ordered Sr0.8Ca0.2O (space group I4/m, no. 87), point defect N_O, Wyck. 2b, frac. coords. 0 0 0.5 by r2SCAN with HSE06 band edges -> (+/0) CTL above the VBM 1.30 eV, (+/0) CTL below the CBM 3.59 eV, (0/−) CTL above the VBM 2.58 eV, (0/−) CTL below the CBM 2.31 eV
SiAs4Se8 (space group F-43m, no. 216), point defect P_Si by HSE06 -> (+/−) CTL above the VBM 0.67 eV, (+/−) CTL below the CBM 0.36 eV
PbSnTe2 (lead tin telluride) (space group R3m, no. 160), point defect Bi_Pb by HSE06 (remark: further charges may be stable) -> (+/−) CTL above the VBM 0.07 eV, (+/−) CTL below the CBM 0.46 eV
ordered Ga0.25Al0.75P (space group P-43m, no. 215), point defect Ce_Ga by r2SCAN with HSE06 band edges (remark: further charges may be stable) -> (+/0) CTL above the VBM 0.58 eV, (+/0) CTL below the CBM 1.73 eV
cubic indium monoarsenide (space group F-43m, no. 216), point defect Mo_i by HSE06 (remark: further charges may be stable) -> (3+/2+) CTL above the VBM 0.06 eV, (3+/2+) CTL below the CBM 0.37 eV, (2+/+) CTL above the VBM 0.32 eV, (2+/+) CTL below the CBM 0.11 eV
orthorhombic magnesium germanium nitride, point defect Ge_N, 4a site at (0.1, 0.14, 0.41) by r2SCAN with HSE06 band edges (remark: further charges may be stable) -> (2+/+) CTL above the VBM 0.91 eV
zinc-blende GaAs (space group F-43m), Si on As's site next to Zn on Ga's site by HSE06 -> (0/−) CTL above the VBM 0.14 eV, (0/−) CTL below the CBM 1.20 eV, (−/2−) CTL above the VBM 0.58 eV, (−/2−) CTL below the CBM 0.77 eV
YVO4 (yttrium orthovanadate) (space group No. 141), Mn substituting for Y by r2SCAN with HSE06 band edges (remark: further charges may be stable) -> (3+/2+) CTL above the VBM 0.40 eV, (3+/2+) CTL below the CBM 4.09 eV
stannite-type Cu2HgSiTe4, point defect Cr_Cu by HSE06 -> (+/0) CTL above the VBM 0.25 eV, (+/0) CTL below the CBM 0.65 eV
ZnInGaO4 (IGZO) (space group R3m, no. 160), point defect Mn_Ga by r2SCAN with HSE06 band edges (remark: further charges may be stable) -> (2+/+) CTL above the VBM 0.46 eV
Ca3AlN3 (calcium aluminum nitride) (space group P21/c, no. 14), point defect Fe_Al by r2SCAN with HSE06 band edges (remark: further charges may be stable) -> (3+/2+) CTL above the VBM 0.56 eV
BiSb3Te6 (space group Cm, no. 8), point defect Te_i by HSE06 (remark: further charges may be stable) -> (4+/2+) CTL above the VBM 0.05 eV, (4+/2+) CTL below the CBM 0.46 eV, (2+/+) CTL above the VBM 0.10 eV, (2+/+) CTL below the CBM 0.42 eV, (+/0) CTL above the VBM 0.26 eV, (+/0) CTL below the CBM 0.26 eV
In3PO4 (space group P63), F on O's site, site 6c at 0.13 0.55 0.62 by DD-RSH-CAM -> (+/0) CTL above the VBM 0.92 eV, (+/0) CTL below the CBM 0.38 eV, (0/−) CTL above the VBM 0.93 eV, (0/−) CTL below the CBM 0.37 eV
Lu2WO6 (lutetium tungsten oxide) (space group P2/c, no. 13), point defect W_Lu, Wyckoff position 4g (0.3, 0.32, 0.92) by r2SCAN with HSE06 band edges (remark: further charges may be stable) -> (3+/2+) CTL above the VBM 3.34 eV, (3+/2+) CTL below the CBM 1.37 eV, (2+/+) CTL above the VBM 3.44 eV, (2+/+) CTL below the CBM 1.27 eV, (+/0) CTL above the VBM 4.04 eV, (+/0) CTL below the CBM 0.67 eV
tetragonal yttrium oxide fluoride, vanadium-for-yttrium substitution by r2SCAN with HSE06 band edges -> (−/2−) CTL above the VBM 5.62 eV, (−/2−) CTL below the CBM 1.02 eV, (2−/3−) CTL above the VBM 6.20 eV, (2−/3−) CTL below the CBM 0.43 eV, (3−/4−) CTL above the VBM 6.59 eV, (3−/4−) CTL below the CBM 0.04 eV
Ag2VO2(AsO4) (space group P-1), Si on V's site by r2SCAN with HSE06 band edges -> (0/−) CTL above the VBM 1.32 eV
TlDySe2 (thallium dysprosium selenide) (space group R-3m, no. 166), point defect Se_i by HSE06 (remark: further charges may be stable; 4f levels left out) -> (0/2−) CTL above the VBM 0.78 eV, (0/2−) CTL below the CBM 0.92 eV
Al11O15N (space group P1), Al on N's site by r2SCAN with HSE06 band edges -> (4+/3+) CTL above the VBM 4.11 eV, (3+/+) CTL below the CBM 1.20 eV, (+/0) CTL below the CBM 1.02 eV
BaMg2Sb2 (space group P-3m1), Sb vacancy by DD-RSH-CAM (remark: further charges may be stable) -> (2+/+) CTL above the VBM 0.26 eV, (2+/+) CTL below the CBM 1.20 eV
BaSb2O6 (space group P-31m), C on O's site by r2SCAN with HSE06 band edges -> (4+/2+) CTL above the VBM 1.07 eV, (4+/2+) CTL below the CBM 3.76 eV
Mg3Nb2O8 (magnesium niobium oxide) (space group Cmce, no. 64), point defect W_Nb by r2SCAN with HSE06 band edges -> (+/0) CTL above the VBM 4.53 eV, (+/0) CTL below the CBM 1.58 eV, (0/−) CTL above the VBM 5.30 eV, (0/−) CTL below the CBM 0.81 eV, (−/2−) CTL above the VBM 5.94 eV, (−/2−) CTL below the CBM 0.17 eV
wurtzite ZnO (space group P63mc), Cr on Zn's site by HSE06 (remark: further charges may be stable) -> (2+/+) CTL above the VBM 1.48 eV, (2+/+) CTL below the CBM 1.05 eV
In2AlAs3 (indium aluminum arsenide) (space group I-4m2, no. 119), point defect H_i by DD-RSH-CAM -> (+/−) CTL above the VBM 0.91 eV, (+/−) CTL below the CBM 0.34 eV
B20 RuGe (space group P213), Ge vacancy by r2SCAN with HSE06 band edges -> (−/2−) CTL above the VBM 0.33 eV, (−/2−) CTL below the CBM 0.28 eV